DFT results

| Compound | Symmetry | Functional | Result |
|---|---|---|---|
| TiVO3 | R3c | r²SCAN+U | electron mass (in the ab plane) 4.7 m_e; electron mass (along c) 3.6 m_e |
| C26H24Cl2CoN4O8 | P-1 | r²SCAN+rVV10 | electron mass (at 3° from a) 3.5 m_e; electron mass (at 11° from the normal to the ac plane) 32 m_e |
| orthorhombic Ba2MgTe3 | Pnma, orthorhombic | r²SCAN+rVV10 | electron mass (along b) 0.29 m_e; electron mass (along a) 0.46 m_e; electron mass (along c) 0.67 m_e |
| trigonal Ba3In2MoO9 | P-3m1, trigonal | r²SCAN | electron mass (in the ab plane) 1.8 m_e |
| TeF6 | Pnma | r²SCAN+rVV10 | electron mass (along b) 1.1 m_e; electron mass (along a) 1.1 m_e; electron mass (along c) 1.1 m_e |
| monoclinic C16H13N3S2 | P21, monoclinic | r²SCAN+rVV10 | electron mass (along b) 2.7 m_e; electron mass (at 2° from a) 4.6 m_e; electron mass (at 2° from the normal to the ab plane) 45 m_e |
| monoclinic Cu2ZnSiTe2Se2 | C2, monoclinic | r²SCAN | electron mass (along b) 0.14 m_e; electron mass (at 30° from c) 0.14 m_e; electron mass (at 30° from the normal to the bc plane) 0.15 m_e |
| hexagonal CsGdS2 | P63/mmc, hexagonal | r²SCAN+rVV10 | electron mass (in the ab plane) 0.54 m_e; electron mass (along c) 0.60 m_e |
| monoclinic SrCa2TeO6 | P21/c, monoclinic | r²SCAN | electron mass (along b) 0.51 m_e; electron mass (along a) 0.52 m_e; electron mass (normal to the ab plane) 0.57 m_e |
| monoclinic Yb2CoRhO6 | C2/m, monoclinic | r²SCAN+U | electron mass (at 12° from a) 33 m_e |
| C2H8N4O4S2 | P-1 | r²SCAN+rVV10 | electron mass (at 8° from a) 1.1 m_e; electron mass (at 19° from the normal to the ab plane) 2.3 m_e; electron mass (at 16° from the normal to the ac plane) 5.7 m_e |
| K2MgBe2Se4 | C2/m | r²SCAN | electron mass (along b) 0.29 m_e; electron mass (at 5° from a) 0.47 m_e; electron mass (at 5° from the normal to the ab plane) 1.6 m_e |